{"formula": "AgFeIr2", "sg": "Fm-3m, No. 225", "xc": "LDA", "net magnetic moment [μB/atom]": 0.84}